B hopping along Si⁰-Si²⁺-O at a Si(001)/SiO2 interface, model A (entry 24: Si-Si 2.32 Å, Si-O-Si 139°) with charge +1 by HSE06 hybrid DFT => net energy change on hopping -0.790 eV
a Σ5(210) grain boundary in Mo by r²SCAN (CP2K, on a learned potential's structure, mesh ang: 28, transmission mesh ang: 130) => specific resistance 0.853 fΩ m²
a (20-21) grain boundary in Ru with O in hole 1 and C for its roomy atom and S for its tight atom by LDA (SIESTA, on a learned potential's structure, single-ζ) => specific resistance 0.991 fΩ m²
oxygen on the (0001) face of ruthenium subjected to +3% strain by BEEF-vdW (VASP, free layers: 2, k points: 12, layers: 4) => E_ads(O) at 1/4 ML -2.88 eV
Si migration along O-Si⁴⁺-O at the Si(001)/SiO2 interface (model A, around site 16, Si-O-Si angles 140° and 162°) by HSE06 (VASP, on relaxed structures, arrangements: 3) => net energy change on hopping 1.15 eV
Σ19(116) grain boundary in W with substitutional Cl at the loose site by r²SCAN (our DFT code, on a learned potential's structure, coarse mesh) => segregation energy normalised per defect -3.11 eV
As for Ge in plane 2 (site 1, with 2 Ge and 2 Si as neighbours) at a contact of amorphous Ti0.50(Si,Ge)0.50 on Si0.5Ge0.5, sample 2 by HSE06 + SOC => dopant segregation energy referenced to the bulk -0.72 eV, change in n-type Schottky barrier height -0.065 eV
arsenic impurity occupying silicon site 4 in plane 4, surrounded by 4 Si, at an amorphous Ti0.50Si0.50 contact on silicon (sample 14) by HSE06 + SOC => dopant segregation energy referenced to the bulk -0.43 eV, change in n-type Schottky barrier height -0.510 eV
O/Ni(1 ML)/Cu(111) (ε = -1%) by BEEF-vdW (Quantum ESPRESSO, free layers: 2, k points: 10, layers: 4, smearing ev: 0.1) => E_ads(O) at 1/4 ML -2.46 eV
O/Pd(1 ML)/Au(111) (30 L O2 dosed at 200 K) by kinetic Monte Carlo on the mean of r²SCAN and BEEF-vdW => oxygen surface coverage 0.24 ML
a Σ17(410) grain boundary in Cu by LDA (SIESTA, unrelaxed, basis: double-ζ polarised, grid ry: 400, mesh ang: 28, transmission mesh ang: 130) => specific resistance 0.127 fΩ m²
oxygen on Zr(0001) at -1.3% strain by r²SCAN (VASP, four layers) => E_ads(O) at 1/4 ML -6.23 eV, O adsorption energy (θ = 1/4 → 1/2 ML) -6.07 eV, E_ads(O) from 1/2 to 1 ML -5.36 eV
O/Rh(1 ML)/Ru(0001) (100 L O2 dosed at 300 K) by the mean of r²SCAN and BEEF-vdW => differential E_ads(O) at final coverage -1.68 eV, E_ads,avg(O) -1.76 eV
O hopping along Si⁰-Si³⁺-O at a Si(111)/SiO2 interface, model E (entry 33: Si-Si 2.43 Å, Si-O-Si 131°) by r²SCAN (CP2K, relaxed, arrangements: 3, force limit: 0.015) => defect formation energy relative to the atom in c-Si -1.97 eV
oxygen on a monolayer of Pd on Pd on Pt(111) by r²SCAN (VASP, free layers: 2, k points: 12, layers: 6) => E_ads(O) at 1/4 ML -1.56 eV
oxygen on a monolayer of Al on Mo(110) at -2.8% strain by HSE06 (VASP, free layers: 2, layers: 4) => E_ads(O) from 1/2 to 1 ML -4.79 eV